| crystal | space group | method | strongest infrared line [cm-1] | strongest infrared line's intensity [km/mol] | total infrared intensity [km/mol] | highest polar longitudinal frequency [cm-1] |
|---|---|---|---|---|---|---|
| strontium molybdenum oxide Sr2MoO5 | P1 | r2SCAN | 765 | 892 | 5454 | 899 |
| KCeF4 | Pnma | r2SCAN+U and HSE06 | 174 | 481 | 1519 | 425 |
| rubidium gadolinium selenide RbGdSe2 | R-3m | r2SCAN+rVV10 and PBEsol | 125 | 609 | 747 | 197 |
| LiHoP4O12 | C2/c | r2SCAN | 1037 | 2845 | 13270 | 1339 |
| alpha-LiSiON | - | r2SCAN | 834 | 801 | 3273 | 1110 |
| gold indium sulfide AuInS2 | R-3m | r2SCAN | 232 | 647 | 928 | 391 |
| CoFeTa4O12 | Cmmm | r2SCAN+U and PBEsol+U | 283 | 7763 | 27258 | 873 |
| Ca2SiO3Cl2 | I4/m | r2SCAN | 1023 | 851 | 4455 | 1082 |
| magnesium phosphide MgP | P42/mnm | r2SCAN | 324 | 405 | 720 | 380 |
| strontium calcium copper oxide SrCaCuO3 | C2/m | r2SCAN and HSE06 | 599 | 528 | 3430 | 675 |
| RuAsP | Pmn21 | r2SCAN | 276 | 699 | 2289 | 464 |
| BiScTeO6 | P-31c | r2SCAN | 377 | 2342 | 9771 | 713 |
| silver scandium sulfide AgSc5S8 | F-43m | r2SCAN | 328 | 3551 | 8819 | 401 |
| YInSe3 | R3m | r2SCAN+rVV10 and r2SCAN | 176 | 625 | 1126 | 266 |
| Zn(HSO4)2 | P21/c | r2SCAN | 3184 | 3304 | 11251 | 3272 |
| lanthanum zirconium fluoride LaZr3F15 | R3m | r2SCAN | 541 | 1776 | 8701 | 659 |